Formula  Symmetry  System  Functional  Remark  Result
tetragonal SnAlCuSe4  I-4, no. 82  V_Cu  r2SCAN+rVV10 with HSE06 band edges  -  charge-state transition level (−/0) referenced to the VBM 0.07 eV; charge-state transition level (−/0) under the CBM 1.52 eV
tetragonal disodium tetrasulfide  I-42d, no. 122  P_S, site 16e at 0.12 0.65 0.65  r2SCAN with HSE06 band edges  -  charge-state transition level (−/0) referenced to the VBM 1.63 eV; charge-state transition level (−/0) under the CBM 1.46 eV
monoclinic gallium sesquioxide  -  N_O-Ca_Ga associate  r2SCAN meta-GGA  Ca_Ga–N_O(+1) has rearranged away from the named sites; the host may rearrange around Ca_Ga–N_O(+1)  charge-state transition level (+/3+) referenced to the VBM 0.23 eV; charge-state transition level (−/+) referenced to the VBM 1.26 eV
monoclinic Cd3Te2Se  Cc, no. 9  V_Se  r2SCAN+rVV10 with HSE06 band edges  -  charge-state transition level (0/2+) referenced to the VBM 0.70 eV; charge-state transition level (0/2+) under the CBM 0.77 eV